Calculated properties

the gas-phase protolysis Pt(MeCp)(CH3)2(NH2) + NH3 → Pt(MeCp)(CH3)(NH2)2 + CH4
functional: ωB97X-D3(BJ)
ΔS_rxn at 298 K and 1 bar: -12.8 J/(mol K)
zero-point energy correction to the reaction enthalpy: -0.6 kJ mol⁻¹

gas-phase protolysis Ti(CH3)2Cp2 + N2H4 → Ti(NH2NH)(CH3)Cp2 + CH4
functional: ωB97X-D3(BJ)
ΔS_rxn at 298 K and 1 bar: -27.7 J/(mol K)
zero-point energy correction to the reaction enthalpy: -1.9 kJ mol⁻¹

gas-phase reaction HfCpH3 → HfCpH2 + H
functional: PBE0-D3(BJ)
remark: not checked against measurements
entropy of reaction at 298 K and 1 bar: 117 J/(mol K)

gas-phase reaction between AlH(CH3)2 and GeH2 yielding the insertion product AlH(GeH2CH3)(CH3)
functional: ωB97X-D3(BJ)
ΔS_rxn at 298 K and 1 bar: -149.8 J/(mol K)
zero-point energy correction to the reaction enthalpy: 17.1 kJ mol⁻¹

metathesis reaction HfH2I2 + BH3 → HfH3I + BH2I in the gas phase
functional: ωB97X-D3(BJ)
ΔS_rxn at 298 K and 1 bar: 13.5 J/(mol K)
zero-point energy correction to the reaction enthalpy: -3.1 kJ mol⁻¹

metathesis reaction MoO2(C2H5)Cl + Zn(C2H5)2 → MoO2(C2H5)2 + Zn(C2H5)Cl in the gas phase
functional: ωB97X-D3(BJ)
ΔS_rxn at 298 K and 1 bar: -11.6 J/(mol K)
zero-point energy correction to the reaction enthalpy: 0.1 kJ mol⁻¹

gas-phase reaction Hf(CH3O)3Cp + SiH3NHSiH3 → Hf(N(SiH3)2)(CH3O)3 + CpH, second reactant: a molecular model of an imide bridge; surface modeled: silicon nitride
functional: ωB97X-D3(BJ)
ΔS_rxn at 298 K and 1 bar: 15.1 J/(mol K)

the gas-phase ligand exchange GaHF2 + BH3 → GaH2F + BH2F
functional: ωB97X-D3(BJ)
ΔS_rxn at 298 K and 1 bar: 9.8 J/(mol K)
zero-point energy correction to the reaction enthalpy: 1.4 kJ mol⁻¹